Computed values

Task: estimate the r²SCAN+rVV10 result for the (101) surface plane of NiAuIn₄ (space group P4/mmm) (t_film = 14.6 Å).
Answer: near-Fermi-level density of states (DOS, window half-width ≈ 0.2 eV) 0.422 states/eV per atom

Task: estimate the vdW-DF-cx result for a neutral W vacancy defect (site 1 of 2) in TiNbW₄N₆ (space group Pmm2) (48-atom supercell).
Answer: near-Fermi-level density of states (DOS, window half-width ≈ 0.4 eV) 0.310 states/eV per atom

Task: estimate the LDA result for an Al atom occupying a Mg lattice site in Mg₆SiO₈ (space group Fm3̄m) (1 out of 12) (remark: doubtful: it includes the strain energy of another functional's geometry).
Answer: substitution energy 3.06 eV

Task: estimate the PBEsol+D3(BJ) result for the (101̄1) surface plane of Mg₂Ga (space group P6₃/mmc) (t_film = 10.6 Å) (remark: doubtful: it includes the strain energy of another functional's geometry).
Answer: surface energy per unit area 1.00 J m-2

Task: estimate the HSE06+D3(BJ) result for Bi substituting for Te (site 2 of 4) in HfTiSe2Te2 (space group P3m1) (1 in 12).
Answer: near-Fermi-level density of states (DOS, window half-width ≈ 0.4 eV) 0.222 states/eV per atom

Q: What does rVV10 give for a neutral Mo vacancy defect in MoIrCo₃Ni₃ (space group P4̄m2) (relative to the pure elements, supercell of 32 atoms) (remark: doubtful: it includes the strain energy of another functional's geometry)?
A: The ΔEf is 1.28 eV.

Q: What does r²SCAN give for AgTeCl₆ (space group Fm3̄m)?
A: The formation enthalpy is -0.56 eV/atom.

Task: estimate the HISS result for VTa₄NbC₆ (space group P3̄m1).
Answer: near-Fermi-level density of states (DOS, window half-width ≈ 0.4 eV) 0.264 states/eV per atom

Q: What does LDA give for a Sb atom occupying a Sn lattice site in chalcopyrite CdSnAs₂ (1 out of 8) (remark: doubtful)?
A: The substitution energy is 0.91 eV.

Q: What does PET-MAD-S 1.6 (machine-learned potential) give for the (112̄0) surface plane of Y₃AsS₂ (space group P3̄m1) (t_film = 7.9 Å)?
A: The surface energy per unit area is 1.26 J m-2.

Q: What does MACE-MPA-0 (machine-learned potential) give for Mn₂Rh₃Ge (space group P3̄m1)?
A: The V/N is 14.1 Å3/atom.

Task: estimate the r²SCAN+SOC result for the (101) surface plane of TaNb₂Mo₃ (space group P4/mmm) (t_film = 12.1 Å).
Answer: near-Fermi-level density of states (DOS, window half-width ≈ 0.2 eV) 0.837 states/eV per atom

Task: estimate the HISS result for a Gd atom occupying a Bi lattice site in rhombohedral Bi₂Se₃ (space group R3̄m) (1 out of 14).
Answer: calculated largest Eg near the Fermi energy 1.166 eV, calculated energy gap between occupied and unoccupied states 1.166 eV, total spin magnetic moment of the cell 7 μB and maximum atom-resolved spin moment 7.045 μB
Measurements on undoped Bi2Se3 (tetradymite, R-3m) find a band gap of 0.27 eV (298 K).

Task: estimate the PBEsol result for the (110) surface of Au2GaSb (space group I-42d) (11.2 Å film) (remark: doubtful: the cells may differ in a second way, such as a distortion that only some of them made, so their differences needn't come from the stated change).
Answer: surface energy per unit area 0.49 J m-2

Task: estimate the OFR2 result for Zr3Nb3Sn2Pb (space group P-62m) (remark: doubtful: it includes the strain energy of another functional's geometry).
Answer: formation enthalpy -0.16 eV/atom

Task: estimate the r²SCAN result for the (100) surface plane of Pt₅Zn₂Al (space group Pbam) (t_film = 10.8 Å).
Answer: avg. NN distance rNN 2.556 Å, vertical distance between the film's topmost and bottommost nuclei 9.750 Å and separation of the closest pair of atoms 2.456 Å

Q: What does PET-OMAD-S (machine-learned potential) give for Y₅Bi₄Se (space group I4/m)?
A: The V/N is 28.9 Å3/atom.

Q: What does HSE06 give for SrCaCuGe₂Si (space group Fmmm)?
A: The near-Fermi-level density of states (DOS, window half-width ≈ 0.4 eV) is 0.155 states/eV per atom.

Q: What does r²SCAN give for the (100) surface plane of K₂PtSb₂ (space group Cmcm) (t_film = 13.8 Å)?
A: The IP is 2.97 eV.

Q: What does HSE06 give for neutral vanadium on the Ti site (6-fold site) in Ti₃VC₂ (space group P6₃/mmc) (48-atom supercell) (remark: doubtful: the cells may differ in a second way, such as a distortion that only some of them made, so their differences needn't come from the stated change)?
A: The near-Fermi-level density of states (DOS, window half-width ≈ 0.4 eV) is 0.428 states/eV per atom.

Q: What does PET-OMAD-S (machine-learned potential) give for Ti₃Pd₇ (space group C2/m)?
A: The V/N is 14.6 Å3/atom.

Q: What does r²SCAN give for HfPdSi (space group Pnma)?
A: The formation enthalpy is -0.99 eV/atom.

Q: What does HISS give for SrB₂C₂ (space group I4/mcm)?
A: The me* is 0.70 mₑ.

Task: estimate the r²SCAN result for an As atom occupying a Te lattice site in Ti₂Te₃ (space group R3̄) (1 out of 18).
Answer: near-Fermi-level density of states (DOS, window half-width ≈ 0.4 eV) 0.704 states/eV per atom

Q: What does PBEsol give for the (110) surface of Co2ZnGe (space group P4/mmm) (6.0 Å film)?
A: The surface energy per unit area is 1.60 J m-2.

Task: estimate the B3LYP result for a vanadium atom occupying a Zr lattice site in ZrSnS₄ (space group P2₁) (1 out of 4).
Answer: calculated largest Eg near the Fermi energy 1.601 eV, calculated energy gap between occupied and unoccupied states 1.601 eV, total spin magnetic moment of the cell 1 μB and maximum atom-resolved spin moment 1.113 μB

Q: What does r²SCAN give for a neutral Zn vacancy in Sc4Pt2AgZn (space group R-3m) (32-atom cell, from the pure elements)?
A: The ΔEf is 0.79 eV.

Q: What does rVV10 give for an isolated sheet of Ge₄SSe₃ (space group P2₁/m) (1-layer-thick film)?
A: The harmonic mean of the directional hole effective masses is 0.299 mₑ.

Q: What does SG4 give for an Al atom occupying a Ga lattice site in Ca₃Pt₄Ga₄ (space group I4̄2m) (1 out of 12) (remark: doubtful: it includes the strain energy of another functional's geometry)?
A: The substitution energy is -0.18 eV.

Q: What does vdW-DF-cx give for Li substituting for Zn (site 2 of 3) in Sr2Zn4InAl3 (space group C222) (1 in 12) (remark: doubtful: it includes the strain energy of another functional's geometry)?
A: The substitution energy is 0.51 eV.

Q: What does r²SCAN+SOC give for the (001) surface plane of TiTaSb (space group I4/mmm) (t_film = 14.3 Å)?
A: The surface energy per unit area is 0.82 J m-2.

Task: estimate the r²SCAN result for a Ge atom occupying a P lattice site (site 2 of 2) in GaBP₂ (space group Pmc2₁) (1 out of 16).
Answer: a 3.435 Å, b 6.225 Å, lattice parameter c 5.859 Å, mean distance between the dopant and its 2 nearest neighbours 2.075 Å and per-atom volume change ΔV/V0 0.360 %